Calculated properties

Crystal, System, Theory, Remark, Surface energy referenced to the bulk and molecular H2 [J m-2]
zinc blende SiGe, "(110) facet, 7.9 Å film with H-terminated surfaces", PBE, doubtful: it includes the strain energy of another functional's geometry, 0.132
R8 germanium, "(11-20) facet, 7.5 Å film with H-terminated surfaces", MACE-MPA-0 (machine-learned potential), -, 0.255